{"compound": "silicon-I", "system": "defect pair of the chromium interstitial and substitutional boron, charge +1, spin 2, about Cs symmetry, nucleus: Si with 1 B at 2.19 Å, 3 Si at 2.38 to 2.45 Å and 1 Cr at 2.61 Å, 2.61 Å from the atom with the most spin", "method": "HSE06 hybrid DFT", "remark": "the isotropic part lacks core polarization", "weakest principal silicon-29 hyperfine coupling [MHz]": -1.81, "middle principal silicon-29 HFC value by magnitude [MHz]": 3.25, "largest-magnitude principal value of the ²⁹Si hyperfine tensor [MHz]": 5.15}